First-principles data

Formula  Case  Method  Shortest oxygen–ruthenium distance, from the molecule to the surface [Å]  Shortest hydrogen–oxygen distance, from the molecule to the surface [Å]  q_Bader of the adsorbed molecule [e]
clean Ru(0001)  H2O adsorbed on a full inhibitor layer of trimethoxy(propyl)silane (bound by Si(nPr)(OMe)3 → SiC6H15O3* + ½ H2; 1.9 per nm²), 1.57 nm² cell  r²SCAN+rVV10  2.25  1.73  0.03